Q: What does r2SCAN give for S at the Σ = 9 (221)[1-10] symmetric tilt grain boundary in bcc Mo (substitutional (Mo replaced), solute loading 1.12 atoms per nm²)?
A: The shortest S-Mo distance is 2.36 Å, the Bader charge of the S solute is -1.21 e and the expansion normal to the boundary, relative to the clean one is -0.06 Å.

Q: What does PBEsol ΔSCF on r²SCAN+rVV10 geometries give for an F atom (bonded to W, and to Hf of the surface; one of 3 alike) of intact adsorbed WF6 on hydroxyl-covered monoclinic HfO2(-111) with OH densities of 2.3 nm⁻² (terminal) and 2.3 nm⁻² (bridging) (coverage 0.76 × 10¹⁴ cm⁻²) (remark: its lab check passed, but had no case like this)?
A: The core-level F 1s binding energy (from the vacuum level of the adsorbate-free surface, calibrated to one measured line) is 690.03 eV.

Task: estimate the ωB97M-V//ωB97X-D3(BJ) result for the gas-phase dissociation AlCl2(OEt)⁺ → AlCl(OEt) + Cl⁺ (remark: not checked against measurements).
Answer: dissociation energy at 0 K 8.11 eV

Q: What does r²SCAN+rVV10 give for a cluster of 3 W atoms on a MoSe2 monolayer (no chemical reaction with the support) (remark: this method missed its lab check; rests on an intact structure that is metastable against reacting with the surface; the flat form isn't level)?
A: The energy of the heaped or upright form less the flat-lying form is 0.07 eV.

Task: estimate the r²SCAN+rVV10 result for the reaction N-H* + MoO2Cl2 → N-MoOCl2(OH)* on NH/TiN(111) (1 ML, adsorbed at the next-layer N sites) (0.93 nm² supercell) (remark: not checked against measurements).
Answer: reaction energy (from the separated reactants to the adsorbed products, with the surface annealed) -1.49 eV

Q: What does transition-state theory on rev-vdW-DF2//r²SCAN+rVV10 (no better than guessing on published processes) give for the initial uptake of bis(ethylcyclopentadienyl)ruthenium after the inhibitor trimethoxy(propyl)silane (100 Pa; a full layer wherever it stays) on adsorbate-free Ru(0001) against model SiOCH (methylated a-SiO2, 2.8 Si-bound CH3 and 1.4 OH per square nanometre) (precursor supplied at 10 Pa) (remark: this method missed its lab check on sticking probabilities; first steps on ideal surfaces, not a film's selectivity; one patch of a glass that a learned potential made; the slab may have a lower form; this approach missed its lab check on selectivity; uptake on Ru(0001) is rough; uptake on SiOCH may be too high)?
A: The log10 of the uptake rate on Ru(0001) over that on SiOCH (250 °C) is 1.7 and the log10 of the uptake rate on Ru(0001) over that on SiOCH (350 °C) is 0.7.

Task: estimate the harmonic transition-state theory on optB88-vdW//rev-vdW-DF2 result for ring opening of adsorbed cyclo[CCCCHCH] to adsorbed CCHCHCC on the mixed Al/Ir-terminated IrAl(110) surface (remark: the same calculation in rev-vdW-DF2 missed its lab check on barriers).
Answer: log10 of the forward rate constant in s⁻¹ (200 °C) 5.3, log10 of the forward rate constant in s⁻¹ (300 °C) 6.7, log10 of the forward rate constant in s⁻¹ (400 °C) 7.8 and log10 of the backward rate constant in s⁻¹ (300 °C) -2.2

Task: estimate the r²SCAN on r²SCAN+rVV10 geometries result for the reaction Si-N + H2 → Si-H + H-N of one molecule with one Si-N bond in silicon-rich hydrogenated amorphous silicon nitride (SiN:H) with 13% H (modelled as Si52N56H16) (at one 1.79 Å bond picked as typical, with the attacked Si bonded to 1 H, 2 N and 1 Si, and the leaving N to 3 Si at angles of 108° and 115° to the bond) (remark: the same calculation in r2SCAN+rVV10 missed its lab check on reaction energies; the glass is a bond-switching model).
Answer: reaction energy (from the free gas and the empty glass, negative if favourable) 1.17 eV

Q: What does HISS give for one N atom replacing one O atom in amorphous In-Ga-Zn oxide (In:Ga:Zn atomic ratio 1:1:4) (mean over sites, Fermi level at the conduction band minimum, against ½N2 and ½O2) (remark: a learned potential made the glass; not checked against measurements, and a related check on crystals missed; a single hole may be bound too weakly)?
A: The formation energy (charge 0) is 4.73 eV.

Task: estimate the r2SCAN result for silicon substituting for copper at the (211) twin boundary in θ-CuAl2 (most compressed Cu substitutional site, solute coverage 1/0.74 nm⁻²) (remark: not checked against measurements).
Answer: segregation energy from a substitutional site in bulk CuAl2 (negative if bound) 0.07 eV

Task: estimate the HISS result for an interstitial nitrogen atom in monoclinic Ga2O3 (total magnetic moment 2 μB for q = +1 and 1 μB for q = 0, metastable configuration at q = +1) (remark: such values missed their lab check).
Answer: emission width at 0 K (electron capture at charge +1) 0.65 eV

Q: What does optB88-vdW//r²SCAN+rVV10 give for the reaction Ge-H* + BuSH → Ge-SBu* + H2 (BuSH = butanethiol) on Ge(100)-(2×1), with one H on each dimer atom (1.28 nm² cell) (remark: not checked against measurements)?
A: The reaction energy (from the separated reactants to the adsorbed products) is -0.93 eV, the reaction energy (from the separated reactants to the separated products) is -0.86 eV and the desorption energy of the gaseous product is 0.07 eV.